## Li2CaGe (lithium calcium germanide) (Fm-3m)
PET-OMAD-S (machine-learned potential) results
ΔEf: -0.46 eV atom⁻¹

## TiPt7 intermetallic (I4/mmm), +1% biaxial strain in the (001) plane, other dimensions held
EAM (force field) results
total energy per atom referenced to zero strain: 4.829 meV/atom
mean biaxial stress (tension positive): 4.876 GPa

## CsMg4SbAs2 (P4/mmm)
PBEsol results
mean atomic volume: 28.1 Å^3/atom

## Ni3Tl2SeS (R3m)
HSE06 results
remark: doubtful: it includes the strain energy of another functional's geometry
ΔEf: -0.34 eV atom⁻¹

## SrCaPd2Sn4Si2 (C2), on the lattice of SrCaPd2Ga4Si2
r²SCAN results
⟨dNN⟩: 2.562 Å
average distance from the Sn site to the atoms in its nearest-neighbour shell: 2.606 Å

## SrLa2PbO6 (R-3)
mBJ results
hole conductivity effective mass (directional harmonic mean): 1.253 m_0

## Sc2IrAgAl4 (Amm2), -0.5% biaxial strain in the (010) plane
r²SCAN results
mean atomic volume: 17.4 Å^3/atom

## Sr2PbB3P3O15 (C2)
r²SCAN results
remark: doubtful
electron band mass: 2.15 m_0

## NbRhPtPd (P4mm)
PET-OMat-S (machine-learned potential) results
ΔEf: -0.34 eV atom⁻¹

## CuNi3Sn3 (Cm)
PET-OMat-S (machine-learned potential) results
bulk modulus K: 101 GPa

## Cd3Zn3Se5Te (P3m1)
HSE06 results
calculated Eg^dir: 1.382 eV
median optical excitation energy: 5.827 eV

## cubic PbTiO3 (Pm-3m)
HSE06 results
calculated Eg^dir: 2.557 eV

## V2RhNi intermetallic (P4/mmm)
r²SCAN results
calculated density: 8.687 g/cm3
⟨dNN⟩: 2.584 Å
unit cell dimension a: 2.622 Å
lattice parameter c: 7.324 Å
mean bond length between the Ni site and its 12 nearest neighbours: 2.588 Å

## TiOsFeAl (F-43m)
SCAN+rVV10 results
mean atomic volume: 13.1 Å^3/atom

## AgAu5Sn4Sb4 (P-1), at 1 GPa
r²SCAN results
first-shell Sb bond distance (max.): 3.128 Å
ΔV/V0: -1.425 %

## Cu2MnSiS3Se (Cm)
LDA results
maximum atom-resolved spin moment: 4.105 μ_B